{"compound": "gas-phase reaction MoHI3 → MoI2 + HI", "method": "PBE0-D3(BJ)//ωB97M-V", "remark": "not checked against measurements; the products need a change of spin", "enthalpy of activation at 298 K (one step) [kJ/mol]": 235.9}
{"compound": "the reaction MoO* → Mo* + O* on Mo(321)", "method": "r²SCAN+rVV10//rev-vdW-DF2", "remark": "this method puts whole depositions too far uphill", "reaction energy E_rxn, non-interacting separate adsorbates [eV]": 0.22}
{"compound": "unsupported 8-cation-layer Hf0.5Zr0.5O2 (-111) slab cleaved from the monoclinic P21/c phase", "system": "alternating Hf and Zr planes, 4 O per surface per 44 Å² cell replaced by 2 F each", "method": "r²SCAN+rVV10", "remark": "not checked against measurements", "average cation Bader charge in cation layer 1 (counted from the surface with the higher vacuum level) [e]": 2.73, "average cation Bader charge in cation layer 2 (counted from the surface with the higher vacuum level) [e]": 2.67, "average cation Bader charge in cation layer 3 (counted from the surface with the higher vacuum level) [e]": 2.66, "average cation Bader charge in cation layer 4 (counted from the surface with the higher vacuum level) [e]": 2.67, "average cation Bader charge in cation layer 5 (counted from the surface with the higher vacuum level) [e]": 2.67, "average cation Bader charge in cation layer 6 (counted from the surface with the higher vacuum level) [e]": 2.66}
{"compound": "bare Cu(111)", "system": "isopropoxodimethylaluminium adsorbed, 0.88 nm² cell, gas at 10 Pa", "method": "transition-state theory on rev-vdW-DF2//r²SCAN+rVV10", "remark": "this method missed its lab check on desorption", "log10(equilibrium coverage) of the molecularly adsorbed species at 250 °C, as a fraction of sites and with reactions neglected": -3.5}